First-principles data

According to DFT-r2SCAN, Na1 O8 Se2 Tm1 (P1̄) has a stiffness coefficient c45 of 4.8 GPa, a stiffness coefficient c46 of 2.0 GPa and a stiffness coefficient c56 of -0.7 GPa.
At the r²SCAN+U+rVV10 level, C10H16CoO10 (P-1) shows a stiffness coefficient c45 of 1.6 GPa, a stiffness coefficient c46 of 0.1 GPa and a stiffness coefficient c56 of 2.6 GPa.
At the DFT-r2SCAN level, C1 O3 Rb1 (C2/c) shows a stiffness coefficient c44 of 6.9 GPa, a stiffness coefficient c55 of 10.0 GPa, a stiffness coefficient c66 of 10.5 GPa, a stiffness coefficient c15 of -0.8 GPa, a stiffness coefficient c25 of 2.9 GPa and a stiffness coefficient c35 of 13.4 GPa.
At the DFT-r2SCAN level, B3 Be4 K1 O9 (P2/c) shows a stiffness coefficient c11 of 174 GPa, a stiffness coefficient c12 of 59.4 GPa, a stiffness coefficient c13 of 97.9 GPa, a stiffness coefficient c22 of 327 GPa, a stiffness coefficient c23 of 72.5 GPa and a stiffness coefficient c33 of 185 GPa.